DFT results

1. amorphous InGaZnO4 of low density (4.75 g/cm³), O atom (bonded to 1 In and 3 Zn; 3.27 Å from the defect) at interstitial H (charge +1; as a hydroxyl; nearest metals In at 2.5 Å, In at 2.6 Å, In at 2.7 Å, Zn at 2.9 Å and Ga at 3.2 Å): DFT-r2SCAN (remark: not checked against measurements; a learned potential made the glass; without the cell's charged background, about 0.2 eV higher per unit of positive charge; with the core hole its sign may differ) initial-state O 1s binding-energy shift (relative to its element's mean in the defect-free film) 0.25 eV, initial-state O 1s binding-energy shift (relative to the same atom without the defect) 0.08 eV